First-principles data

## tetragonal lanthanum palladium indium antimonide La2Pd4InSb3 [P-4m2, #115]
r²SCAN results
CIELAB lightness L*: 74
color coordinate a*: -1
color parameter b*: 7
CIELAB chroma C*: 7

## orthorhombic rubidium silver copper chloride Rb2AgCuCl4 [Fddd, #70]
r2SCAN+rVV10 results
m*_h,a: 11 mₑ

## tetragonal ordered Ba0.5Sr0.5MoO4 [I-4m2, #119]
r²SCAN results
first-neighbor distance r(Mo–O): 1.77 angstrom
first-neighbor distance r(Sr–O): 2.61 angstrom
first-neighbor distance r(Ba–O): 2.64 angstrom

## tetragonal Pd-Pt-Bi compound Pd15PtBi4 [P4/mmm, #123]
r²SCAN results
DOS at E_F: 0.37 per eV per atom

## orthorhombic K2[B(OH)3](C2O4) [Pnma, #62]
r2SCAN+rVV10 shifted to the HSE06 gap results
refractive index for 589 nm light polarised parallel to the a-axis: 1.62
refractive index for 589 nm light polarised parallel to the b-axis: 1.43
index of refraction for c-polarized light (589 nm): 1.56

## orthorhombic cesium mercury titanium sulfide Cs2HgTiS4 [Fddd, #70]
r2SCAN+rVV10 results
energy offset between the first and second valence bands: 0.00 eV

## orthorhombic La-Y-Ni-In compound LaYNi4In2 [Pmm2, #25]
r²SCAN results
intraband plasma frequency: 3.57 eV
√⟨v_F²⟩: 4.45 ×10⁵ m/s
λ × ρ_0: 18.3 ×10⁻¹⁶ Ω m²
min. plasma freq.: 3.17 eV
largest intraband plasma frequency: 4.06 eV
figure of merit ρλ along the optimal transport axis: 14.1 ×10⁻¹⁶ Ω m²

## orthorhombic Ag-Au-Zn compound AgAu2Zn8 [Immm, #71]
r²SCAN results
CIELAB lightness L*: 87
color coordinate a*: 4
color parameter b*: 4
CIELAB chroma C*: 5

## tetragonal Y-Pt-Zn-Ga compound Y2Pt4Zn3Ga [P-4m2, #115]
r²SCAN results
Y 4d electron count per atom (filled states): 2.0
band center ε_4d − E_F of occupied Y states: -2.91 eV
Pt 5d electron count per atom (filled states): 9.2
band center ε_5d − E_F of occupied Pt states: -3.52 eV
Zn 3d electron count per atom (filled states): 9.9
band center ε_3d − E_F of occupied Zn states: -7.43 eV

## ThH2Se [Pmmn]
HSE results
calculated direct band gap: 2.29 eV
calculated band gap in the presence of spin-orbit coupling: 1.96 eV
calculated min. direct gap (incl. SOC): 2.14 eV

## monoclinic diprotactinium pentoxide [C2/c, #15]
r2SCAN shifted to the HSE06 gap + SOC results
index of refraction for c-polarized light (589 nm): 1.98
refractive index for 589 nm light polarised parallel to the b-axis: 2.04
refractive index along a* (λ = 589 nm): 2.09

## monoclinic calcium palladium oxide Ca5PdO6 [C2/m, #12]
r²SCAN results
calculated energy gap: 1.70 eV

## hexagonal lanthanum nickel telluride La6NiTe2 [P-62m, #189]
r2SCAN+rVV10 results
enthalpy of formation: -0.88 eV per atom

## orthorhombic strontium antimonide SrSb2 [Pnma, #62]
r2SCAN+rVV10 results
R(450 nm): 53 %
R(550 nm): 45 %
R(633 nm): 45 %
R(650 nm): 45 %

## monoclinic Sr-Zn-Ga compound Sr8ZnGa2 [C2/m, #12]
r²SCAN results
enthalpy of formation: -0.20 eV per atom

## β-LiSn [I41/amd]
r²SCAN results
R(450 nm): 66 %
R(550 nm): 61 %
R(633 nm): 58 %
R(650 nm): 58 %

## hexagonal Na3La9O3(BO3)8 [P-62m, #189]
r²SCAN results
shear elastic modulus: 54.5 GPa
E: 142 GPa
Poisson's ratio: 0.30
ρ: 5.11 g/cm^3
bulk modulus B: 116 GPa
universal anisotropy factor A_U: 0.33

## La4CBi2 [P21/m]
r2SCAN+rVV10 results
band center ε_6s − E_F of occupied Bi states: -10.95 eV
Bi 6p electron count per atom (filled states): 3.7
band center ε_6p − E_F of occupied Bi states: -2.48 eV

## monoclinic Ba-Pd-Sn compound Ba3PdSn3 [C2/m, #12]
r²SCAN results
average Bader volume per Ba atom: 31.4 Å3
average Bader volume per Pd atom: 28.7 Å3
average Bader volume per Sn atom: 40.8 Å3

## InPuCl4 [C2/c]
r2SCAN+rVV10 shifted to the HSE06 gap results
zero-frequency electronic refractive index: 1.87
high-frequency relative permittivity: 3.51
n(589 nm): 1.92
zero-frequency electronic birefringence Δn(0): 0.040
birefringence at 589 nm: 0.042
Abbe number: 22

## Ni3As [I-4]
r²SCAN results
EFG V_zz (As): -2.44 ×10²¹ V/m²
EFG asymmetry parameter η at the As site: 0.57
magnitude of C_Q(As): 18.4 MHz
highest zero-field quadrupole resonance frequency of the As nuclei: 9.68 MHz

## Ba4Ir2Ga3 [C2/m]
r²SCAN results
intraband plasma frequency: 2.53 eV
√⟨v_F²⟩: 3.76 ×10⁵ m/s
λ × ρ_0: 31.0 ×10⁻¹⁶ Ω m²
min. plasma freq.: 2.02 eV
largest intraband plasma frequency: 3.29 eV
figure of merit ρλ along the optimal transport axis: 20.2 ×10⁻¹⁶ Ω m²

## tetragonal scandium trialuminide [I4/mmm, #139]
r²SCAN results
avg. Im ε_inter for λ from 800 to 2500 nm: 33

## tetragonal calcium palladium copper arsenide Ca2PdCu4As3 [P-4m2, #115]
r²SCAN results
spectral position of the reflectivity minimum: 440 nm
reflectivity at the dip: 36 %